DFT results

rubidium barium chromium fluoride (RbBa2Cr2F11) in I4/mmm
functional: r2SCAN+U
bulk modulus: 42 GPa